Computed values

2H-SiC [P63mc] was studied in rSCAN (remark: doubtful: it includes the strain energy of another functional's geometry), where its energy per atom referenced to the R3m structure equals 4.09 meV atom⁻¹.